Computed values

Within DFT-PBEsol, IrNiSi2 (Pmm2) is found to have a density of states within about 0.2 eV of the Fermi level of 0.286 states/eV per atom and a mean Fermi velocity of 5.420 10⁵ m/s.
CoCuSi2 (Pmn21) was studied in DFT-PBE, where its density of states within about 0.2 eV of the Fermi level equals 0.389 states/eV per atom.
Within DFT-PBE, Li2AgAl(110) surface (F-43m) (t_film = 6.6 Å) is found to have a density of states within about 0.2 eV of the Fermi level of 0.417 states/eV per atom.
The (110) surface of VFe (Pm-3m) (4.0 Å film) was studied in DFT-PBEsol, where its density of states within about 0.2 eV of the Fermi level equals 0.927 states/eV per atom and its largest spin moment on one atom equals 0.238 μB.
Li2RhPtGa4(10-10) surface (R-3m) (t_film = 3.8 Å) was studied in AM05, where its density of states within about 0.2 eV of the Fermi level equals 0.552 states/eV per atom.
TiPdSi2(010) surface (P21/m) (t_film = 7.0 Å) was studied in PW91, where its density of states within about 0.2 eV of the Fermi level equals 0.607 states/eV per atom.
Within DFT-r2SCAN, AlB2-type CaGa2(11-20) surface (t_film = 10.8 Å) is found to have a density of states within about 0.2 eV of the Fermi level of 0.735 states/eV per atom.
α-tungsten disilicide(100) surface (t_film = 6.5 Å) was studied in WC, where its density of states within about 0.2 eV of the Fermi level equals 0.708 states/eV per atom.
AgCuAl(100) surface (I4mm) (t_film = 14.2 Å) was studied in PBE+D3(BJ) (remark: doubtful), where its density of states within about 0.2 eV of the Fermi level equals 0.308 states/eV per atom.
Sr2CuO3 (distrontium cuprate) (Immm) was studied in PBE+D3(BJ), where its density of states within about 0.2 eV of the Fermi level equals 0.123 states/eV per atom.
The (100) surface of TaW (Cmmm) (8.0 Å film) was studied in DFT-PBEsol, where its density of states within about 0.2 eV of the Fermi level equals 0.989 states/eV per atom.
Within DFT-PBEsol, Ga3AsSb2 (P3m1) (remark: doubtful) is found to have a density of states within about 0.2 eV of the Fermi level of 0.037 states/eV per atom.